At the GGA-PBEsol level, Ta2Mn (No. 139) shows a frequency of the lowest Γ-point optical mode (negative values denote imaginary frequencies) of 151.5 cm-1.
According to r2SCAN+rVV10, TiCo2Cu (No. 123) (remark: doubtful) has an electronic density of states near the Fermi level (within about 0.4 eV) of 0.470 states/eV per atom, a spin polarization around the Fermi energy of -63.65 % and a largest local spin magnetic moment μ_spin of 0.871 μB.
At the DFT-LDA level, a (11-20) slab of ε-In2S3 (9.9 Å film) (remark: doubtful: it includes the strain energy of another functional's geometry) shows a surface formation energy of 0.67 J/m².
At the PET-MAD-S 1.6 (machine-learned potential) level, K4IBrCl2F4 (No. 38) shows a B_0 of 23 GPa.